Computed values

IrSe2 (C2/m) by r2SCAN+rVV10 (remark: doubtful: it includes the strain energy of another functional's geometry) => formation energy -0.40 eV/atom
PbCdSSe (R3m) by DFT (LDA) => formation energy -0.47 eV/atom
orthorhombic ordered W₀.₅Mo₀.₅N (Pmm2, No. 25) by RPBE => formation energy -0.05 eV/atom
monoclinic gadolinium aluminate (GdAlO₃) (C2/m, No. 12) by MACE-MPA-0 (machine-learned potential) => formation energy -3.37 eV/atom [expt.: GdAlO3 (perovskite, Pnma): formation enthalpy = -1785 kJ/mol, or -3.7001 eV/atom (298 K)]
monoclinic TlAlPAs (Pm, No. 6) by DFT (LDA) (remark: doubtful: it includes the strain energy of another functional's geometry) => formation energy -0.14 eV/atom
rhombohedral MgGeTi₂O₆ (R3, No. 146) by SevenNet-0 (machine-learned potential) => formation energy -2.56 eV/atom
monoclinic In₂Ga₂AlP₅ (Cm, No. 8) by DFT-PBEsol => formation energy -0.34 eV/atom
SnGeBi₃SbSe₈, two-dimensional crystal by DFT (LDA) => formation energy -0.24 eV/atom
rhombohedral Cu₂IrOsO₆ (R3̄, No. 148) by SevenNet-0 (machine-learned potential) => formation energy -0.69 eV/atom
Hf3SnSe2S6 (C2/m) by PBE+D3(BJ) => formation energy -1.28 eV/atom
tetragonal CdB₂H₈ (P4₂nm, No. 102) by PET-OMat-S+D3(BJ) (machine-learned potential) => formation energy -0.02 eV/atom
monoclinic Ge₄SOSeTe (Pm, No. 6) by DFT (LDA) (remark: doubtful: it includes the strain energy of another functional's geometry) => formation energy -0.35 eV/atom